First-principles data

ordered Hf0.5Zr0.5O2 (space group Pc), Ta–La complex (Ta_Hf–La_Hf), polar orthorhombic phase, Hf and Zr in alternate (001) planes, charge -1, spin 1/2, about C1 symmetry, nucleus: Ta with 7 O at 1.97 to 2.32 Å, part of the defect and with the most spin by HSE (remark: transition-metal guests' couplings missed their lab check; the orbital term is left out, and may be large; the isotropic part lacks core polarization; in a test radical the isotropic part was over 25% off the all-electron value) → tantalum-181 axial hyperfine constant (A∥ − a)/2 -73.9 MHz